Computed values

Li3In2CoO6 [C2/m, #12] by r2SCAN (remark: doubtful) => average electron effective mass 2.06 m0
NbO2 [I41/amd, #141] by MACE-MPA-0 (machine-learned potential) => E − E_rutile -13.20 meV/atom